rhombohedral ordered Ga₀.₇₅Al₁.₂₅O₃ (R3, no. 146), gap: HSE06, wavelength: 589, thickness: 500 by r2SCAN with independent particles and HSE06's gap, at 589 nm => refractive index at 589 nm 1.80, birefringence at 589 nm 0.014
hexagonal perovskite barium nickelate by HSE06 => calculated least direct gap 3.26 eV
monoclinic Be₂MnI₆ (C2/m, no. 12) by r2SCAN+U+rVV10 => density 4.81 g/cm³, energy above competing phases 66 meV/atom
tetragonal rubidium tetrachlorochromate(II) (Rb₂CrCl₄) (I4/mmm, no. 139) by r2SCAN => net magnetic moment 0.57 μB per atom
orthorhombic Tb₆OsIr (Amm2, no. 38) by r2SCAN => density 10.35 g/cm³, energy above competing phases 29 meV/atom, states at Fermi level 0.75 per eV per atom
sulvanite Cu3NbTe4 (P-43m) by HSE06 => calculated least direct gap 2.03 eV
monoclinic Ho₃Cu₄Sn₄ (C2/m, no. 12) by r2SCAN (remark: 4f moments left out) => net magnetic moment 0.00 μB per atom
tetragonal Li₇Sn₃Te₃I₇ (P4/mmm, no. 123) by r2SCAN+rVV10 => formation energy -1.01 eV per atom
rhombohedral Ca₃Pt₇B₂ (R3̄m, no. 166) by PBE => formation energy -0.84 eV per atom
TlMnF3 (Pm-3m) by r2SCAN+U => density 6.88 g/cm³, energy above competing phases -25 meV/atom [experiment: density 6.79 g/cm³ (cubic perovskite)]
orthorhombic CoIr₂Zn₅ (Pbam, no. 55) by r2SCAN+rVV10 => largest atomic moment 1.45 μB, magnetisation 0.13 T, size of the spin polarisation at Fermi level 5 %, lead of parallel spins over the best other order 16 meV per magnetic atom
BeFeCl5 (C2/c) by r2SCAN+U => calculated band gap 2.04 eV
CaLu2HfO6 (P-1) by HSE06 => calculated band gap 4.41 eV
cubic Ba₂ErRuO₆ (Fm3̄m, no. 225) by r2SCAN (remark: 4f moments left out) => net magnetic moment 0.00 μB per atom
orthorhombic LiCaAs (Pnma, no. 62) by r2SCAN => formation energy -1.23 eV per atom
MnTcO3 (R3c), double counting: following, kelvin: 600 by PBEsol+DMFT at 600 K => magnetic ions' share of the states at the poorer edge of the gap by DMFT, taken as 0 if there is no gap or a wide band sets it 70 %
monoclinic K₃TaSe₆ (C2, no. 5), non-spin-polarized by r2SCAN => volume 32.7 Å³ per atom
hexagonal Y₆CoBi₂ (P6̄2m, no. 189) by LDA => volume 25.8 Å³ per atom
trigonal Ba₃Hf₂SnO₉ (P3̄m1, no. 164) by an optimally tuned hybrid with spin-orbit coupling => calculated band gap 6.58 eV
triclinic WSe₆ICl₆ (P1̄, no. 2) by r2SCAN+rVV10 (remark: the magnetic order is undecided) => net magnetic moment 0.00 μB per atom
cubic LiCo₃C (Pm3̄m, no. 221) by r2SCAN => largest atomic moment 1.55 μB, magnetisation 1.00 T, size of the spin polarisation at Fermi level 32 %, lead of parallel spins over the best other order 7.3 meV per magnetic atom
orthorhombic Cs₂NiSb₂ (Cmcm, no. 63) by r2SCAN => density 4.96 g/cm³, energy above competing phases 26 meV/atom, cohesive energy 2.69 eV/atom
tetragonal KFeI₄ (P4/nbm, no. 125), transition: Néel by r2SCAN+rVV10 fit to orders, Monte Carlo => Néel temperature by the fit to orders 126 K
Cs4HgBi2 (R-3m) by r2SCAN+rVV10 => net magnetic moment 0.00 μB per atom
tetragonal NiFeReO₆ (P4₂nm, no. 102) by r2SCAN+U => calculated least direct gap 1.48 eV
rhombohedral Li₂Pd₂Sn (R3m, no. 160), compare: mixture by PBE => volume in PBE 15.79 Å³ per atom, formation energy in PBE -0.573 eV per atom
rhombohedral HfFeRu₄Ge₂ (R3̄m, no. 166) by r2SCAN+rVV10 => largest atomic moment 3.26 μB, magnetisation 0.42 T, size of the spin polarisation at Fermi level 81 %, lead of parallel spins over the best other order 33 meV per magnetic atom
rhombohedral RaTcI₆ (R3̄m, no. 166) by r2SCAN+rVV10 => density 5.65 g/cm³, energy above competing phases 61 meV/atom, cohesive energy 2.98 eV/atom
Sr2TiGeO6 (P4/mmm) by r2SCAN => calculated least direct gap 2.74 eV
Cu3VO4 (I-42m) by HSE06 => formation energy -1.28 eV per atom
cubic Mg₂RhAg (Fm3̄m, no. 225) by PBE => formation energy -0.37 eV per atom
WIrBeB3 (Pmn21), no spin by r2SCAN => formation energy -0.27 eV per atom